Within SCAN, orthorhombic NbTaAsP (#25) (under biaxial strain of -3% in the (001) plane, other dimensions fixed) is found to have a density of states within about 0.2 eV of the Fermi energy of 0.108 states/eV per atom. Within DFT (PBEsol), trigonal RuTa2 (#164) is found to have a density of states within about 0.2 eV of the Fermi energy of 0.403 states/eV per atom. Within DFT (r2SCAN), cubic AlCuY2 (#225) is found to have a density of states within about 0.2 eV of the Fermi energy of 0.660 states/eV per atom and a mean carrier speed at the Fermi energy of 3.220 10⁵ m/s. monoclinic Cd4SSe2Te (#12) was studied in DFT (PBEsol), where its density of states within about 0.2 eV of the Fermi energy equals 0.177 states/eV per atom. trigonal BiCd4 (#164) (same cell size and shape as In4Bi) was studied in BEEF-vdW, where its density of states within about 0.2 eV of the Fermi energy equals 0.507 states/eV per atom. Within HSE12+SOC, Ti3CuAl2 (Pm) is found to have a density of states within about 0.2 eV of the Fermi energy of 0.315 states/eV per atom. IrAg2CuAl4 (P3m1) (-0.8% uniaxial strain along [11-20]) was studied in DFT (r2SCAN), where its density of states within about 0.2 eV of the Fermi energy equals 0.221 states/eV per atom, its strain energy E_s equals 0.406 meV/atom and its applied uniaxial stress (σ > 0 for tension) equals -1.078 GPa. Within DFT (r2SCAN), CrB-type YSi (Cmcm) is found to have a density of states within about 0.2 eV of the Fermi energy of 0.479 states/eV per atom, a mean carrier speed at the Fermi energy of 4.640 10⁵ m/s, a ħω_p (directional average) of 3.793 eV and an orientationally averaged ρλ figure of merit of 17.67 10⁻¹⁶ Ω m². monoclinic Pt2ZnSi2 (#12) (same cell size and shape as MgPt2Si2) was studied in r²SCAN+SOC, where its density of states within about 0.2 eV of the Fermi energy equals 0.328 states/eV per atom. Within LDA (VWN), trigonal Ga2AgCo2 (#164) is found to have a density of states within about 0.2 eV of the Fermi energy of 0.866 states/eV per atom and a largest on-site spin moment of 0.000 Bohr magnetons. Within hybrid DFT (HSE06), hexagonal Zn4NiCa (#187) is found to have a density of states within about 0.2 eV of the Fermi energy of 0.353 states/eV per atom. Within optB88-vdW, rhombohedral In5N4P (#160) is found to have a density of states within about 0.2 eV of the Fermi energy of 0.066 states/eV per atom.